Computed values

KSrZrNbO6 (space group P4/nmm, tetragonal), under biaxial strain of +1.5% in the (001) plane / DFT (PBEsol) (remark: doubtful) / hole effective mass (harmonic mean over directions) 1.610 mₑ
ZrSiC2 (space group P63mc), -0.75% biaxial strain in the (0001) plane / GLLB-SC / hole effective mass (harmonic mean over directions) 0.788 mₑ
RbAu3Se2 (space group P-3m1, trigonal), under biaxial strain of +1.2% in the (0001) plane / DFT (PBEsol) / hole effective mass (harmonic mean over directions) 0.383 mₑ / ΔE vs. the undeformed cell 0.566 meV/atom / direction-averaged in-plane stress σip (positive for tension) 0.271 GPa
Sc2GaAl2N5 (space group C2/m, monoclinic) / rev-vdW-DF2 / hole effective mass (harmonic mean over directions) 0.477 mₑ